{"formula": "GaB3Sb2As2", "sg": "Cm", "case": "-2% uniaxial strain along [010]", "xc": "DFT-HSE06", "remark": "doubtful: so small a gap may close between the k-points", "theoretical band gap [eV]": 0.05}
{"formula": "CaF2", "sg": "Fm-3m", "xc": "HISS", "theoretical band gap [eV]": 10.60, "experiment": "band gap 12.0 eV (298 K)"}